First-principles data

monoclinic CdH2O4Pt (space group C2/c, #15)
functional: r2SCAN+rVV10
density: 7.33 g/cm³
energy above competing phases: 14 meV/atom
cohesive energy: 3.94 eV/atom

tetragonal CuGaNi2 (space group I4/mmm, #139)
functional: DFT-PBEsol
density: 9.26 g/cm³
states at Fermi level: 0.32 per eV per atom

trigonal Bi2C3Hf4In2 (space group P-3m1, #164)
functional: r2SCAN+rVV10
density: 10.86 g/cm³
energy above competing phases: 44 meV/atom
cohesive energy: 6.17 eV/atom
states at Fermi level: 0.29 per eV per atom

tetragonal Fe4Pt2Y (space group P4_2/mnm, #136)
functional: DFT-r2SCAN
density: 10.40 g/cm³
energy above competing phases: 106 meV/atom
cohesive energy: 5.30 eV/atom
states at Fermi level: 0.41 per eV per atom